Simulation summary

Task: estimate the PBEsol ΔSCF on r2SCAN+rVV10 geometries result for a C atom (bonded to 2 O, and to 2 W of the surface) of intact adsorbed CO2 on clean W(110) surface (θ = 0.88 nm⁻²) (remark: not checked against measurements; at best metastable, as a reacted form is lower).
Answer: E_B(C 1s) + Φ(adsorbate-free surface) − E_B(C 1s of C bonded to 2 O in gas-phase CO2) -6.52 eV

Q: What does r2SCAN+rVV10 give for the reaction O-Hf(NEt2)3* + H → O-Hf(NEt2)2(NEtCHMe)* + H2 (hydrogen abstraction by a radical; following O-H* + Hf(NEt2)4 → O-Hf(NEt2)3* + HNEt2; the grafted Hf is bonded to one O and one OH of the surface) on α-cristobalite SiO2(101) with 4.9 single Si-OH groups per nm² (1.63 nm² slab cell)?
A: The zero-point vibrational contribution to the energy of reaction, from isolated reactants to isolated products is -0.08 eV.

Q: What does rev-vdW-DF2 give for the CCHC/Co(0001) adsorption system?
A: The nearest surface Co distance from adsorbate C is 1.87 Å, the C–C bond length in the adsorbate is 1.44 Å and the d(C–H) in the adsorbate is 1.10 Å.

Q: What does r2SCAN give for the (012) twin boundary in monoclinic HfO2 (remark: a lower structure may exist; may depend on the cell's size; the boundary is a wide layer)?
A: The shortest Hf-Hf distance is 3.04 Å, the shortest Hf-O distance is 2.01 Å and the shortest O-O distance is 2.50 Å.

Q: What does r2SCAN+rVV10 with HSE06 band edges give for W-site C in 2H-tungsten(IV) selenide (P6_3/mmc, no. 194) (dopant-favourable growth limit, (Δμ_C, Δμ_W) = (0, -1.83) eV with respect to the elements) (remark: not checked against measurements)?
A: The defect formation energy at the valence band maximum (q = +1) is 5.21 eV, the defect formation energy at the valence band maximum (q = 0) is 5.30 eV, the defect formation energy at the valence band maximum (q = -1) is 6.00 eV, the defect formation energy at the valence band maximum (q = -2) is 7.08 eV, the defect formation energy at the valence band maximum (q = -3) is 8.85 eV and the ΔH_f (E_F = E_VBM + E_g/2) is 5.25 eV.

Task: estimate the transition-state theory on rev-vdW-DF2//r2SCAN+rVV10 result for the reaction Ru(EtCp)(dmpd) → C14H19Ru* + H* (by C-H scission; Ru(EtCp)(dmpd) = (2,4-dimethylpentadienyl)(ethylcyclopentadienyl)ruthenium) at a full inhibitor layer of butanethiol (bound by BuSH → C4H9S* + ½ H2; 5.7 per nm²) on clean Ru(0001) surface (supercell area 1.57 nm², p_gas = 10 Pa) (remark: not checked against measurements; a surface atom is drawn up, over an unknown barrier; from a constrained structure, not a true saddle; with estimated vibrations).
Answer: Arrhenius activation energy at 250 °C, relative to the adsorbed state 5.26 eV, log10 of the forward rate constant from the adsorbed state (s⁻¹) at 250 °C -36.6 and base-10 logarithm of the reactive sticking coefficient, 250 °C -52.4

Task: estimate the rev-vdW-DF2 result for atomic Co adsorbed on Co/Si-terminated CoSi(100) precovered with 13.7 Si per nm² (simulation cell of 1.17 nm² in the surface plane).
Answer: net Bader charge of the adsorbate -0.49 e, ΔWF on adsorption 0.00 eV and highest adsorbate normal-mode frequency (harmonic approximation) 247 cm⁻¹

Q: What does ωB97M-V//ωB97X-D3(BJ) give for the SiHCl2 + F⁻ channel of DEA to gaseous SiHFCl2 (remark: not checked against measurements)?
A: The thermodynamic energy threshold E_thr at 0 K is 3.33 eV.